First-principles data

Formula & Space group & System & Theory & Surface energy [J/m2] \\
\hline
N8Nb5 (100) surface & No. 35 & - & r2SCAN & 1.26 \\
Pt2TiZn (102) surface & No. 59 & - & r2SCAN & 1.91 \\
OsRe3YZr (10-12) surface & No. 186 & - & r2SCAN & 2.63 \\
Cu27Se16 (011) surface & No. 3 & - & r2SCAN & 0.38 \\
Ni2ZnGe3 & C2221 & (101) surface, no spin & r2SCAN & 1.22 \\
Ba5Cu4Ni (041) surface & No. 63 & without spin polarization & r2SCAN & 0.27 \\
Al3As5CdPb (2-12) surface & No. 1 & - & r2SCAN & 0.69 \\
Mo2NiPt (100) surface & No. 51 & without spin polarization & r2SCAN & 2.51 \\